1. Sc6CoAg2 (Amm2), yttrium-on-scandium substitution (site 2 of 4), substitution level 1/18: DFT-r2SCAN (remark: doubtful: the cells may differ in a second way, such as a distortion that only some of them made, so their differences needn't come from the stated change) substitution energy 0.13 eV
2. Sc2PdSi2(1 0 0) slab (P4/mbm), 12.6 Å slab: DFT-r2SCAN mean distance to the nearest neighbour 2.564 Å, distance between the film's outermost nuclei 11.61 Å, shortest distance between two atoms 2.412 Å
3. V4FeCo3Pt2Ni6 (C2): DFT-r2SCAN net moment 0.77 μB/atom
4. CsB2TaO6 (Pmn21), gallium-on-boron substitution, x_Ga = 12.5%: PBE0 computed widest gap near the Fermi level 6.301 eV, computed gap between filled and empty levels 6.301 eV
5. Na2TiO3, (001) film, about 8 Å thick, with Ag for the outermost Na: DFT-r2SCAN ionization energy 6.26 eV
6. InGaTeS (Ima2): DFT-r2SCAN (remark: doubtful: the cell and its end members may not have kept one structure) energy of mixing from InGaTe2 and InGaS2 in the I4/mcm structure 24.21 meV/atom
7. Ta4C2SbAs(11-20) slab (P-6m2), 8.3 Å slab: SevenNet-0 (machine-learned potential) surface energy 1.59 J/m2
8. Au12ZnCu3 (Im-3m): SG4 volume 15.8 Å³/atom